First-principles data

Crystal & Space group & System & Method & Remark & Result \\
\hline
Ta7WGe16(311) slab & P222 & - & RPBE & - & H adsorption energy (RPBE) -0.33 eV; N adsorption energy (RPBE) -0.22 eV; RPBE adsorption energy difference E_ads(H) − E_ads(N) -0.11 eV \\
TaRu7(0001) slab & P-6m2 & - & RPBE & - & H adsorption energy (RPBE) -0.58 eV \\
ThMo6As2Te6 & R-3 & (11-20) surface & RPBE & - & H adsorption energy (RPBE) -0.05 eV \\
PbZn4SnO4(001) slab & P1 & - & RPBE & relaxed again to a volume 10% larger than its try's & H adsorption energy (RPBE) 0.30 eV; ΔE_ads(OH) at the RPBE level 0.44 eV; RPBE adsorption energy difference ΔE_H − ΔE_OH -0.14 eV \\